Calculated properties

* Ca2N3Nb [C2/c], under biaxial strain of -3% in the (010) plane: PBEsol volume 14.8 Å³ per atom
* AtCl2I [P-1]: HSE06+D3 lattice constant a 5.543 Å, lattice constant b 6.028 Å, lattice constant c 9.716 Å, density 4.338 g/cm³, mean distance to the nearest neighbour 2.564 Å, shortest distance from I to its first shell of neighbours 2.431 Å